Computed values

With r²SCAN, we obtain for ScPtIn4 in Cmcm a ρλ along the worst axis of 41.2 ×10⁻¹⁶ Ω m².